Relaxed structures from a DFT study of the In vacancy at the P core of the 90° Shockley partial in InP (F-43m)

They can include metastable forms and reference structures, such as a clean host or a free molecule. Learned potentials proposed many of the starting structures, and made any amorphous part.

The defect in the dipole's cell (In287P288, charge -3), relaxed in r2SCAN:
575
Lattice="20.4103 -20.5032 0.021 22.9027 20.5032 -0.0398 0 0 16.707" pbc="T T T"
P 21.207 -17.527 0.017
In 23.601 -16.665 0.017
P 16.264 -14.108 0.013
In 18.677 -13.255 0.013
P 11.416 -10.671 0.023
P 18.672 -10.688 0.007
P 21.144 -7.27 0
In 8.95 -6.369 0.02
P 37.658 -3.921 0.043
P 8.849 -3.812 0.021
In 3.951 -2.982 0.014
In 18.944 -2.991 -0.005
In 1.084 0.418 0.016
In 8.18 0.401 0.042
In 37.123 0.376 0.014
P 22.086 2.983 -0.013
In 31.966 3.701 -0.018
In 17.385 3.893 -0.007
In 24.513 3.851 -0.008
P 31.889 6.328 0.018
P 17.445 6.436 -0.004
P 24.612 6.411 -0.01
In 27.042 7.25 -0.002
In 34.298 7.234 -0.008
In 19.838 7.276 -0.011
P 19.842 9.825 -0.007
P 27.058 9.819 -0.008
In 15.043 10.609 0.017
In 22.237 10.69 -0.015
In 29.478 10.681 0.01
P 22.176 13.247 -0.018
P 29.438 13.248 -0.011
In 17.369 14.044 0
In 24.579 14.101 -0.02
P 24.444 16.657 -0.029
In 19.592 17.508 -0.026
P 3.517 -0.445 0.078
P 15.003 13.143 0.056
In 14.553 0.587 0.2
In 12.061 0.589 1.465
P 12.757 -3.721 1.931
In 12.673 -6.303 2.032
In 29.649 -2.992 2.047
In 25.44 0.426 2.007
In 40.782 0.426 2.037
P 11.426 3.032 2.014
In 6.75 3.897 2.035
In 13.789 3.936 2.045
In 9.069 7.291 2.023
P 22.806 20.058 2.05
P 17.588 -17.517 2.092
In 19.996 -16.666 2.102
P 19.903 -14.105 2.097
P 27.086 -14.059 2.065
In 15.021 -13.271 2.104
In 22.307 -13.251 2.093
P 15.04 -10.684 2.095
P 22.286 -10.692 2.088
P 29.46 -10.671 2.065
In 31.869 -9.862 2.07
In 10.216 -9.774 2.116
In 17.463 -9.827 2.097
In 24.686 -9.825 2.084
P 17.524 -7.258 2.099
P 24.731 -7.274 2.079
P 31.861 -7.329 2.069
P 10.231 -7.179 2.106
In 19.952 -6.408 2.09
In 27.136 -6.42 2.07
In 34.201 -6.349 2.098
P 27.255 -3.875 2.059
P 5.215 -3.816 2.114
P 20.114 -3.848 2.094
P 34.096 -3.794 2.138
In 22.545 -2.972 2.077
In 7.639 -2.917 2.147
In 15.288 -2.934 2.059
In 36.481 -2.931 2.111
P 30.27 -0.533 2.051
P 35.955 -0.457 2.066
P 15.919 -0.447 2.118
P 22.978 -0.434 2.061
In 4.77 0.429 2.14
In 18.297 0.415 2.108
P 33.118 2.738 2.107
P 4.387 2.977 2.079
P 18.518 2.973 2.079
P 25.737 2.98 2.062
In 35.523 3.691 2.074
In 20.915 3.843 2.081
In 28.215 3.793 2.065
P 35.521 6.314 2.067
P 21.014 6.401 2.077
P 28.261 6.374 2.076
P 13.842 6.468 2.075
In 30.71 7.201 2.113
In 16.248 7.259 2.086
In 23.419 7.269 2.079
P 16.246 9.801 2.102
P 23.439 9.832 2.075
P 30.711 9.803 2.09
In 18.634 10.663 2.081
In 25.852 10.689 2.078
P 18.578 13.209 2.085
P 25.808 13.254 2.072
In 20.956 14.094 2.069
In 28.223 14.125 2.079
P 20.817 16.645 2.058
In 23.199 17.513 2.054
P 7.227 -0.378 2.259
In 33.027 0.009 2.522
P 12.323 -0.422 3.859
In 28.955 0.37 4.027
In 37.231 0.43 4.044
P 30.668 -4.018 4.137
In 26.126 -2.985 4.146
In 11.645 -2.888 4.09
P 26.513 -0.451 4.136
P 14.928 2.965 4.116
P 7.873 3.106 4.146
In 10.265 3.941 4.111
P 10.259 6.483 4.113
P 24.424 16.649 4.146
In 19.62 17.529 4.147
P 21.21 -17.52 4.191
In 23.61 -16.667 4.19
P 16.285 -14.095 4.188
P 23.505 -14.11 4.182
In 25.9 -13.25 4.171
In 18.696 -13.247 4.186
P 11.421 -10.693 4.195
P 18.683 -10.685 4.18
P 25.863 -10.699 4.169
In 28.262 -9.857 4.158
In 13.83 -9.779 4.174
In 21.094 -9.832 4.176
P 21.15 -7.274 4.173
P 28.269 -7.32 4.162
P 13.863 -7.188 4.154
In 30.677 -6.527 4.16
In 16.314 -6.372 4.183
In 23.559 -6.403 4.165
In 9.028 -6.241 4.196
P 23.71 -3.851 4.161
P 37.677 -3.879 4.169
P 16.441 -3.807 4.19
P 9.062 -3.631 4.205
In 3.922 -2.987 4.188
In 18.913 -2.973 4.177
P 3.518 -0.445 4.181
P 19.384 -0.443 4.234
P 39.682 -0.429 4.163
In 1.103 0.429 4.16
In 14.724 0.392 4.195
In 21.824 0.424 4.18
P 29.403 2.915 4.169
P 22.107 2.977 4.162
P 36.867 2.982 4.168
In 31.942 3.616 4.199
In 17.32 3.821 4.157
In 24.536 3.838 4.152
In 39.275 3.842 4.151
P 31.906 6.26 4.2
P 17.415 6.379 4.167
P 24.629 6.407 4.158
In 19.811 7.242 4.162
In 34.309 7.207 4.152
In 12.657 7.301 4.157
In 27.057 7.26 4.156
P 12.642 9.839 4.154
P 19.83 9.797 4.162
P 27.085 9.838 4.159
In 15.032 10.69 4.159
In 22.223 10.675 4.161
In 29.511 10.719 4.164
P 14.983 13.237 4.155
P 22.167 13.232 4.155
P 29.507 13.309 4.158
In 17.37 14.082 4.159
In 24.567 14.093 4.155
In 32.938 -2.926 4.307
In 8.348 0.586 4.389
P 32.175 -0.563 5.154
In 10.839 0.585 5.651
P 30.124 -0.604 6.088
In 29.596 -3.097 6.22
P 36.18 -0.463 6.194
In 25.416 0.438 6.25
In 40.876 0.444 6.231
P 11.432 3.034 6.172
P 18.497 2.965 6.247
P 25.722 2.989 6.25
In 20.907 3.827 6.243
In 28.183 3.819 6.229
In 13.824 3.855 6.216
P 13.837 6.412 6.224
P 21.01 6.389 6.246
In 9.066 7.28 6.215
In 16.228 7.262 6.241
In 23.416 7.257 6.241
P 16.229 9.814 6.238
P 23.435 9.82 6.245
In 18.629 10.654 6.242
In 25.847 10.676 6.242
P 18.58 13.202 6.232
P 25.797 13.24 6.24
In 20.961 14.09 6.243
In 28.21 14.108 6.234
P 20.829 16.644 6.234
In 23.213 17.516 6.242
P 22.891 20.069 6.244
P 17.6 -17.51 6.294
In 20.009 -16.662 6.288
P 19.905 -14.102 6.28
P 27.081 -14.068 6.274
In 22.31 -13.254 6.273
In 15.064 -13.233 6.275
P 15.054 -10.659 6.261
P 22.282 -10.695 6.268
P 29.455 -10.679 6.251
In 31.857 -9.855 6.268
In 10.218 -9.781 6.277
In 17.478 -9.82 6.267
In 24.681 -9.831 6.255
P 17.535 -7.258 6.258
P 24.715 -7.281 6.258
P 31.852 -7.321 6.268
P 10.23 -7.186 6.279
In 34.234 -6.458 6.292
In 19.961 -6.408 6.26
In 27.119 -6.445 6.251
In 12.671 -6.306 6.265
P 20.121 -3.853 6.254
P 27.201 -3.901 6.256
P 34.165 -3.922 6.333
P 5.19 -3.841 6.267
P 12.744 -3.719 6.272
In 22.552 -2.982 6.252
In 36.501 -3.011 6.253
In 7.603 -2.92 6.268
In 15.255 -2.92 6.301
P 6.974 -0.432 6.322
P 22.989 -0.446 6.266
In 4.597 0.419 6.313
In 18.142 0.419 6.308
P 4.37 2.98 6.268
In 35.646 3.824 6.282
In 6.745 3.884 6.261
P 28.251 6.392 6.251
P 35.557 6.398 6.259
In 30.697 7.215 6.252
P 30.708 9.81 6.251
P 15.675 -0.384 6.416
P 33.24 2.91 6.396
In 33.833 0.404 6.806
P 10.568 -0.438 8.029
In 37.355 0.403 8.248
In 25.891 -13.206 8.348
P 25.874 -10.658 8.347
In 28.28 -9.818 8.337
P 28.31 -7.269 8.343
P 13.896 -7.233 8.331
In 23.554 -6.402 8.348
P 30.786 -3.869 8.341
P 37.686 -3.935 8.327
P 16.494 -3.847 8.346
In 18.944 -2.992 8.349
In 26.116 -2.962 8.34
In 11.268 -2.906 8.26
P 19.39 -0.459 8.346
P 39.75 -0.456 8.337
P 26.626 -0.436 8.32
In 21.805 0.429 8.337
In 29.121 0.417 8.265
P 7.929 2.978 8.325
P 22.088 2.981 8.338
P 29.395 2.969 8.332
P 15.006 3.098 8.326
In 24.515 3.848 8.332
In 10.291 3.888 8.272
In 17.384 3.894 8.333
P 10.254 6.435 8.294
P 17.445 6.438 8.324
P 24.609 6.41 8.337
In 12.657 7.246 8.311
In 19.84 7.273 8.333
In 27.035 7.252 8.335
P 12.648 9.785 8.315
P 19.842 9.823 8.33
P 27.055 9.82 8.335
In 15.041 10.63 8.337
In 22.238 10.687 8.334
In 29.474 10.685 8.329
P 22.177 13.245 8.334
P 29.436 13.251 8.327
In 17.385 14.026 8.322
In 24.581 14.099 8.333
P 24.445 16.656 8.333
In 19.627 17.492 8.329
P 21.207 -17.525 8.385
In 23.602 -16.664 8.377
P 16.275 -14.095 8.375
P 23.507 -14.104 8.364
In 18.691 -13.247 8.369
P 11.416 -10.673 8.377
P 18.675 -10.682 8.362
In 13.84 -9.808 8.357
In 21.089 -9.829 8.356
P 21.142 -7.269 8.355
In 8.948 -6.368 8.367
In 16.338 -6.402 8.352
In 30.713 -6.425 8.352
P 8.847 -3.811 8.37
P 23.703 -3.845 8.351
In 3.952 -2.982 8.372
In 1.095 0.422 8.417
In 8.176 0.402 8.393
P 36.872 2.939 8.382
In 31.883 3.755 8.42
In 39.278 3.842 8.356
P 31.885 6.351 8.368
In 34.309 7.235 8.35
P 15 13.173 8.357
In 33.194 -3.067 8.53
P 3.525 -0.444 8.45
In 14.553 0.585 8.546
P 33.949 -0.623 9.281
In 12.06 0.587 9.812
P 35.995 -0.657 10.169
P 12.757 -3.717 10.282
P 27.079 -14.069 10.42
P 22.283 -10.692 10.442
P 29.446 -10.694 10.42
In 31.859 -9.915 10.423
In 24.684 -9.824 10.438
P 31.844 -7.384 10.419
P 24.729 -7.269 10.434
In 19.949 -6.411 10.446
In 27.133 -6.416 10.427
In 12.675 -6.297 10.384
P 27.25 -3.86 10.423
In 36.515 -3.174 10.443
In 22.536 -2.971 10.436
In 29.658 -3.028 10.435
In 15.288 -2.931 10.411
P 30.135 -0.491 10.433
P 22.962 -0.432 10.437
In 25.413 0.442 10.397
P 4.387 2.971 10.437
P 11.426 3.029 10.362
P 18.515 2.979 10.425
P 25.715 2.994 10.421
In 20.914 3.846 10.431
In 28.178 3.823 10.438
In 6.75 3.888 10.39
In 13.79 3.931 10.392
P 35.503 6.313 10.438
P 21.011 6.405 10.427
P 28.242 6.399 10.427
P 13.843 6.462 10.419
In 16.252 7.243 10.418
In 9.063 7.271 10.377
In 23.418 7.269 10.429
In 30.668 7.274 10.434
P 16.251 9.782 10.414
P 23.438 9.832 10.427
P 30.699 9.854 10.423
In 18.639 10.646 10.423
In 25.853 10.687 10.428
P 18.585 13.193 10.416
P 25.808 13.252 10.425
In 20.962 14.084 10.426
In 28.225 14.121 10.427
P 20.821 16.64 10.427
In 23.205 17.51 10.421
P 22.786 20.053 10.45
P 17.597 -17.522 10.488
In 20.006 -16.666 10.475
P 19.899 -14.107 10.458
In 15.017 -13.279 10.465
In 22.305 -13.252 10.45
P 15.035 -10.691 10.453
In 10.216 -9.758 10.465
In 17.46 -9.833 10.453
P 17.521 -7.263 10.455
P 10.232 -7.168 10.455
In 34.234 -6.577 10.507
P 5.217 -3.82 10.468
P 20.107 -3.85 10.452
In 7.641 -2.919 10.5
P 15.918 -0.444 10.468
In 4.778 0.425 10.508
In 18.295 0.42 10.457
In 40.757 0.423 10.493
In 35.527 3.7 10.468
P 34.169 -4.052 10.635
P 7.233 -0.38 10.615
P 33.014 2.945 10.603
In 32.454 0.465 11.072
P 12.324 -0.42 12.208
In 11.646 -2.885 12.443
In 23.616 -16.67 12.548
P 16.25 -14.135 12.549
P 23.498 -14.115 12.537
In 18.668 -13.272 12.544
In 25.893 -13.26 12.525
P 11.422 -10.661 12.547
P 18.67 -10.704 12.535
P 25.849 -10.71 12.524
In 28.247 -9.882 12.513
In 13.834 -9.767 12.532
In 21.083 -9.842 12.531
P 21.147 -7.281 12.527
P 28.246 -7.345 12.515
P 13.865 -7.179 12.507
In 30.663 -6.611 12.515
In 16.316 -6.368 12.539
In 23.555 -6.403 12.521
In 9.03 -6.236 12.549
P 30.64 -4.095 12.498
P 37.704 -3.957 12.535
P 16.438 -3.804 12.545
P 23.707 -3.847 12.517
In 3.926 -2.996 12.547
In 18.908 -2.969 12.533
In 26.119 -2.973 12.509
P 3.518 -0.454 12.544
P 39.418 -0.457 12.511
P 26.536 -0.432 12.517
In 1.102 0.42 12.54
In 14.724 0.394 12.546
In 21.802 0.432 12.544
In 28.958 0.437 12.478
In 36.845 0.362 12.498
P 14.928 2.966 12.468
P 22.095 2.985 12.518
P 29.382 2.977 12.534
P 7.873 3.094 12.5
In 17.32 3.822 12.508
In 39.223 3.793 12.523
In 10.265 3.924 12.463
In 24.521 3.852 12.515
P 17.412 6.38 12.516
P 24.624 6.418 12.515
P 10.253 6.463 12.466
P 31.856 6.454 12.543
In 19.809 7.244 12.516
In 34.306 7.249 12.529
In 12.653 7.266 12.51
In 27.053 7.272 12.523
P 12.639 9.798 12.507
P 19.825 9.8 12.518
P 27.083 9.847 12.515
In 15.059 10.558 12.518
In 22.223 10.67 12.516
In 29.505 10.733 12.522
P 15.039 13.08 12.535
P 22.166 13.228 12.515
P 29.507 13.319 12.511
In 17.393 14.001 12.518
In 24.569 14.087 12.512
P 24.426 16.643 12.509
In 19.611 17.525 12.509
P 21.219 -17.528 12.555
P 9.065 -3.628 12.557
P 19.368 -0.437 12.592
P 36.786 2.925 12.565
In 32.971 -3.239 12.744
In 8.356 0.577 12.744
In 31.873 3.896 12.719
P 32.438 -0.753 13.573
In 10.844 0.58 14.008
P 30.333 -0.643 14.387
P 11.433 3.028 14.53
P 17.585 -17.53 14.638
In 19.994 -16.675 14.636
P 19.892 -14.113 14.632
P 27.072 -14.081 14.627
In 15.027 -13.256 14.633
In 22.298 -13.259 14.626
P 15.045 -10.674 14.613
P 22.276 -10.699 14.622
P 29.436 -10.709 14.603
In 31.842 -9.916 14.623
In 10.218 -9.766 14.639
In 17.468 -9.83 14.621
In 24.676 -9.831 14.61
P 31.827 -7.392 14.624
P 17.533 -7.265 14.611
P 24.716 -7.279 14.611
P 10.232 -7.173 14.635
In 19.958 -6.412 14.614
In 27.122 -6.441 14.608
In 12.672 -6.3 14.621
P 20.118 -3.855 14.606
P 27.208 -3.891 14.601
P 5.196 -3.847 14.625
P 12.744 -3.714 14.626
In 36.49 -3.179 14.619
In 29.614 -3.122 14.58
In 22.547 -2.979 14.609
In 7.607 -2.925 14.624
P 22.984 -0.443 14.618
In 25.409 0.449 14.62
In 40.742 0.412 14.562
P 33.079 2.766 14.616
P 4.373 2.973 14.622
P 18.491 2.973 14.605
P 25.705 2.999 14.61
In 13.825 3.848 14.574
In 20.902 3.834 14.603
In 28.163 3.827 14.615
In 35.411 3.763 14.635
In 6.747 3.874 14.615
P 13.837 6.402 14.585
P 21.005 6.396 14.605
P 28.248 6.403 14.615
P 35.524 6.366 14.608
In 16.235 7.232 14.611
In 9.058 7.255 14.568
In 23.414 7.259 14.603
P 16.241 9.776 14.628
P 23.435 9.822 14.604
P 30.699 9.854 14.621
In 18.63 10.646 14.61
In 25.849 10.675 14.605
P 18.579 13.195 14.621
P 25.799 13.238 14.598
In 20.956 14.092 14.6
In 28.214 14.101 14.596
P 20.816 16.648 14.596
In 23.2 17.519 14.594
P 22.801 20.065 14.575
In 34.245 -6.677 14.651
P 34.205 -4.181 14.705
In 15.253 -2.916 14.656
P 35.809 -0.684 14.685
P 6.983 -0.437 14.677
In 4.61 0.414 14.663
In 18.131 0.427 14.666
In 30.682 7.272 14.663
P 15.666 -0.379 14.772
P 33.696 -0.431 15.409
P 10.572 -0.439 16.388
In 11.269 -2.907 16.618
In 33.173 -2.855 16.612
P 26.691 -0.441 16.629
In 10.292 3.886 16.63
P 23.506 -14.104 16.713
In 25.889 -13.206 16.7
P 25.874 -10.658 16.699
In 13.839 -9.808 16.707
In 21.086 -9.832 16.71
In 28.28 -9.817 16.689
P 28.316 -7.269 16.69
P 13.897 -7.232 16.683
In 16.338 -6.401 16.703
In 23.556 -6.402 16.703
In 30.722 -6.419 16.699
P 30.808 -3.873 16.67
P 16.494 -3.846 16.699
P 23.711 -3.844 16.697
In 26.127 -2.958 16.694
P 19.384 -0.457 16.697
P 39.598 -0.455 16.652
In 21.798 0.431 16.687
In 29.228 0.396 16.679
P 36.815 2.941 16.66
P 7.93 2.976 16.682
P 29.43 2.953 16.666
P 15.007 3.1 16.688
In 39.221 3.822 16.678
P 10.253 6.431 16.651
In 12.655 7.242 16.673
P 12.645 9.778 16.681
